Computed values

Compound & Space group & System & Theory & Remark & Result \\
\hline
RbCuC$_2$ & P4$_2$/mmc, #131 & - & DFT-PBEsol & - & calculated band-gap energy 1.75 eV \\
NaCrTiS$_4$ & Cm, #8 & at 10 GPa & DFT-PBEsol & - & mean atomic volume 16.2 A^3/atom \\
W$_2$AlNi & Pmm2, #25 & - & r2SCAN+rVV10 & - & DOS within ~0.2 eV of E$_F$ 0.851 states/eV per atom; mean Fermi velocity ⟨v$_F$⟩ 2.707 10⁵ m/s \\
LuGa$_4$AlP$_6$ & P3m1, #156 & - & r2SCAN+SOC & - & calculated direct band gap 1.937 eV \\
ZrCu$_2$Ge & P6$_3$/mmc, #194 & - & r2SCAN+SOC & - & calculated band-gap energy 0.00 eV \\
SiSn & R-3m & - & DFT-r2SCAN & without LO-TO splitting & highest optical phonon frequency at Γ 452 cm⁻¹ \\
Zn$_2$Sn$_2$BiP$_2$As & C2, #5 & - & MN15-L & - & calculated band-gap energy 0.44 eV \\
Hg$_2$SSe & P$\bar{4}$m2, #115 & - & PET-MAD-S 1.6 (machine-learned potential) & - & formation energy per atom -0.24 eV atom⁻¹ \\
Ba3BrCl5 & Amm2 & - & optB88-vdW & - & calculated band-gap energy 4.29 eV \\
Nb$_6$RhPt & Pm$\bar{3}$, #200 & - & DFT (LDA) & - & formation energy per atom -0.35 eV atom⁻¹ \\
Ba$_3$Ti$_2$S$_7$ & I4/mmm, #139 & at 1 GPa & DFT (LDA) & - & DOS within ~0.4 eV of E$_F$ 0.268 states/eV per atom \\
NOF & P212121 & at 4.5 GPa & r2SCAN+D3(BJ) & doubtful: the cells may differ in a second way, such as a distortion that only some of them made, so their differences needn't come from the stated change & wavenumber of the lowest-lying optical phonon at the Brillouin zone centre (negative if imaginary) 55.46 cm⁻¹ \\